Calculated properties

| crystal | system | functional | remark | +2/+1 CTL relative to the ZnO VBM [eV] | +1/0 CTL relative to the ZnO VBM [eV] |
|---|---|---|---|---|---|
| N on O's site near the interface of amorphous Al2O3 on ZnO(11-20) | ZnO side of interface 1, d = 2.3 Å | HISS | one site in one model; a metastable level in HSE06; the same calculation in HSE06 missed its lab check | 2.31 | 1.40 |